H2CuSeO5 in No. 2 | TASK | largest local spin magnetic moment μ_spin: 0.717 Bohr magnetons
BaIrPtO6 in P312, (11-20) surface, 7.9 Å film | HSE06 | largest local spin magnetic moment μ_spin: 1.049 Bohr magnetons
(11-20)-oriented NaMgCuF6 surface in No. 149, 5.1 Å film | r²SCAN+rVV10 (remark: doubtful: the run may have ended in a false, metastable or unconverged electronic or spin state) | largest local spin magnetic moment μ_spin: 0.066 Bohr magnetons
(1 1 1)-oriented Mn3Ir surface in No. 221, 8.2 Å film | rev-vdW-DF2 (remark: doubtful: the cells may be in different spin or electronic states, so their differences needn't come from the stated change) | largest local spin magnetic moment μ_spin: 0.687 Bohr magnetons
Mg2RuFeO6 in No. 146 | AM05+U (remark: doubtful: the moment doesn't fit the electron count, so bands are partly filled on this k-mesh) | largest local spin magnetic moment μ_spin: 4.138 Bohr magnetons
Cu2FeGeSe4 in No. 42 | HSE06 | largest local spin magnetic moment μ_spin: 3.433 Bohr magnetons
(0001)-oriented D019 Co3Pt surface in No. 194, 6.1 Å film | TASK | largest local spin magnetic moment μ_spin: 2.037 Bohr magnetons
SrBi2O6 in No. 162, point defect Ru_{Bi}, 1 in 6 | r2SCAN (remark: doubtful) | largest local spin magnetic moment μ_spin: 1.672 Bohr magnetons
Y2MnAsO8 in No. 119 | optPBE-vdW | largest local spin magnetic moment μ_spin: 1.531 Bohr magnetons
Ga3AlP4 in P3m1, neutral Ga vacancy (site 6 of 6), 48-atom cell | vdW-DF2 | largest local spin magnetic moment μ_spin: 0.278 Bohr magnetons
wolframite-type MgWO4 in P2/c, Ir substituting for W, 1 in 8 | r²SCAN+D3(BJ)-ATM (remark: doubtful: differences from other cells or methods may come from unequal k-meshes, smearings or other settings) | largest local spin magnetic moment μ_spin: 1.184 Bohr magnetons
rhombohedral BiFeO3 | BEEF-vdW | largest local spin magnetic moment μ_spin: 3.706 Bohr magnetons; vs experimental value: ordered moment = 3.75 μB (R3c, for Fe)